First-principles data

Formula, Space group, System, Theory, Remark, Result, expt.
A15 Ti₃Pd, -, -, OFR2, -, calculated band gap 0.00 eV, -
hexagonal Y₃CuZn₂Al₃, "P6̄2m, hexagonal", -, SCAN, -, volume 19.5 Å³ per atom, -
monoclinic Hf₂ZrS₄Se₂, "Cm, monoclinic", -, rVV10, -, energy of formation -1.56 eV per atom, -
tetragonal NbRu₅Al₄, "P4/mmm, tetragonal", -, GGA-PBEsol, -, lowest optical phonon at the zone centre (negative if imaginary) 75.59 cm⁻¹, -
W3Ru, Immm, on the lattice of V3Ru, LDA, -, density of states within about 0.2 eV of the Fermi level 0.718 states/eV per atom; mean Fermi velocity 5.241 10⁵ m/s, -
Pt3TeSe5, P3m1, -, r²SCAN+D3(BJ), without LO-TO splitting, top optical phonon 226 cm⁻¹, -
Ti4AlC2Se, P-6m2, -, r²SCAN+SOC, -, volume 13.7 Å³ per atom, -
tetragonal Tl₂At₃, "I4₁/amd, tetragonal", -, GGA-PBEsol, -, shear modulus (Hill average) 6.62 GPa; Young's modulus (Hill average) 18.03 GPa; elastic constant C11 42.38 GPa; elastic constant C12 16.80 GPa; elastic constant C13 10.04 GPa; elastic constant C33 38.83 GPa, -
ZrPtPdMg, F-43m, -, SevenNet-0 (machine-learned potential), -, longitudinal speed of sound in a polycrystal 3.868 km/s; transverse speed of sound in a polycrystal 1.003 km/s; elastic Debye temperature 130.9 K, -
triclinic ordered CaSi₁.₅Ge₀.₅O₅, "P1̄, triclinic", -, GGA-PBEsol, -, lowest optical phonon at the zone centre (negative if imaginary) 100.5 cm⁻¹; mean electronic relative permittivity 3.430; long-wavelength refractive index (mean over directions) 1.852, -
triclinic AgSnF₆, "P1̄, triclinic", (001)-plane biaxial strain: -1.5%, GGA-PBEsol, without LO-TO splitting, top optical phonon 581 cm⁻¹, -
wurtzite MgTe, -, (0001)-plane biaxial strain: +0.75%, HSE, -, calculated band gap 3.21 eV, "unstrained MgTe (β, wurtzite, P63mc): band gap 3.49 eV (direct)"
Mg3Nb2O8, C2/m, -4.5% uniaxial strain along [001], GGA-PBEsol, -, volume 11.5 Å³ per atom, -
hexagonal Au₅Ag, "P6̄2m, hexagonal", -, r²SCAN, -, "density of states within about 0.2 eV of the Fermi level 0.273 states/eV per atom; Drude plasma energy (mean over directions) 8.234 eV; Drude plasma energy (in the basal plane) 8.275 eV; Drude plasma energy (along c) 8.152 eV; resistivity times mean free path, ρλ (mean over directions) 9.581 10⁻¹⁶ Ω m²; resistivity times mean free path, ρλ (in the basal plane) 9.439 10⁻¹⁶ Ω m²", -
orthorhombic ordered Cs₀.₂₅Rb₀.₂₅Li₀.₅I, "Imm2, orthorhombic", "(100) biaxial strain, ε∥ = +2%, ε⊥ = 0", rSCAN, -, "energy relative to the unstrained cell 2.740 meV/atom; mean in-plane stress, positive in tension 0.514 GPa", -
monoclinic ordered Sc₀.₃₇₅In₀.₃₇₅Al₀.₂₅N, "P2/m, monoclinic", under uniaxial strain of -2% in the [010] direction, PET-OMAD-S (machine-learned potential), -, volume 10.9 Å³ per atom, -
tetragonal YbRu₂Si₂, "I4/mmm, tetragonal", -, GGA-PBEsol, -, density of states within about 0.4 eV of the Fermi level 3.220 states/eV per atom, -
cubic KLi₂P, "Fm3̄m, cubic", -, PBEsol+D3, -, volume 17.3 Å³ per atom, -
Ca3BeN2O, P4/mmm, -, MACE-MPA-0 (machine-learned potential), -, energy of formation -1.58 eV per atom, -
rhombohedral BaHfF₆, "R3̄m, rhombohedral", -, GGA-PBEsol, -, energy of formation -3.85 eV per atom, -
In4AlP4As, I-4m2, -, GGA-PBEsol, -, volume 24.8 Å³ per atom, -
monoclinic SrZrAs₂O₈, "C2/m, monoclinic", at 8 GPa, BEEF-vdW, -, volume 13.7 Å³ per atom, -
cubic ScAuPtZn, "F4̄3m, cubic", -, r²SCAN, -, calculated band gap 0.00 eV, -
rhombohedral ordered Mg₀.₂Cd₀.₂Hg₀.₆S, "R3m, rhombohedral", "(101̄0) biaxial strain, ε∥ = -4.5%, ε⊥ = 0", r²SCAN, -, calculated smallest direct gap 0.614 eV, -